Computed values

At the r²SCAN ΔSCF on r²SCAN+rVV10 geometries level, a Se atom (bonded to 2 H, and to Ni of the surface) of intact adsorbed H2Se on bare NiSi(010), in the setting Pnma, whose b is the shortest axis (coverage 0.89 per nm²) (remark: not checked against measurements; the thin slab distorts; the surface is metastable, as it has a lower form; at best metastable, as a reacted form is lower) shows a core-level Se 3d5/2 binding-energy shift (relative to Se bonded to 2 H in gaseous H2Se, after adding the adsorbate-free surface's work function) of -1.76 eV, an initial-state part of the Se 3d5/2 shift (relative to Se bonded to 2 H in gaseous H2Se, after adding the adsorbate-free surface's work function) of 1.55 eV and a final-state (screening) part of the Se 3d5/2 shift (relative to Se bonded to 2 H in gaseous H2Se, after adding the adsorbate-free surface's work function) of -3.31 eV. At the RPBE ΔSCF on r²SCAN+rVV10 geometries level, a Se atom (bonded to 2 H, and to Ni of the surface) of intact adsorbed H2Se on clean NiAl(110) (at a coverage of 1.08/nm²) (remark: not checked against measurements; at best metastable, as a reacted form is lower) shows a core-level Se 3d5/2 binding-energy shift (relative to Se bonded to 2 H in gaseous H2Se, after adding the adsorbate-free surface's work function) of -1.65 eV. At the RPBE ΔSCF on r²SCAN+rVV10 geometries level, a Se atom (in HSe; bonded to H, and to Si and Co of the surface) of reacted H2Se (split into HSe (on Co and Si) and H (on Co)) on clean Si-Co-Si trilayer-terminated CoSi₂(111) (at a coverage of 0.91/nm²) (remark: not checked against measurements; other products may be lower) shows a core-level Se 3d5/2 binding-energy shift (relative to Se bonded to 2 H in gaseous H2Se, after adding the adsorbate-free surface's work function) of -2.40 eV. At the HSE06 ΔSCF on r²SCAN+rVV10 geometries level, a Se atom (bonded to 2 C) of gaseous diethylselenium (SeEt2) (isolated gas-phase molecule) (remark: its lab check passed, but lacked some of these elements) shows a core-level Se 3d5/2 binding-energy shift (relative to Se bonded to 2 H in gaseous H2Se) of -1.67 eV. According to r²SCAN ΔSCF on r²SCAN+rVV10 geometries, a Se atom (in HSe; bonded to H, and to Al of the surface) of reacted H2Se (split into HSe (on Al) and H (on O)) on clean α-Al₂O₃(0001) (at a coverage of 0.73/nm²) (remark: not checked against measurements; other products may be lower) has a core-level Se 3d5/2 binding-energy shift (relative to Se bonded to 2 H in gaseous H2Se) of -3.05 eV, an initial-state part of the Se 3d5/2 shift (relative to Se bonded to 2 H in gaseous H2Se) of -1.56 eV and a final-state (screening) part of the Se 3d5/2 shift (relative to Se bonded to 2 H in gaseous H2Se) of -1.49 eV. At the RPBE ΔSCF on r²SCAN+rVV10 geometries level, a Se atom (bonded to 3 Ir of the surface) of reacted H2Se (split into Se (on Ir) and 2 × H (on Ir)) on clean Ir(111) (at a coverage of 0.98/nm²) (remark: not checked against measurements; other products may be lower) shows a core-level Se 3d5/2 binding-energy shift (relative to Se bonded to 2 H in gaseous H2Se, after adding the adsorbate-free surface's work function) of -2.59 eV. According to r²SCAN ΔSCF on r²SCAN+rVV10 geometries, a Se atom (in HSe; bonded to H, and to Hf of the surface; accepting an H bond from O) of reacted H2Se (split into HSe (on Hf) and H (on O)) on hydroxylated monoclinic HfO2(-111), with 2.3 terminal OH and 2.3 bridging OH per nm² (coverage 0.76 per nm²) (remark: not checked against measurements; other products may be lower) has a core-level Se 3d5/2 binding-energy shift (relative to Se bonded to 2 H in gaseous H2Se) of -3.47 eV, an initial-state part of the Se 3d5/2 shift (relative to Se bonded to 2 H in gaseous H2Se) of -1.37 eV and a final-state (screening) part of the Se 3d5/2 shift (relative to Se bonded to 2 H in gaseous H2Se) of -2.10 eV.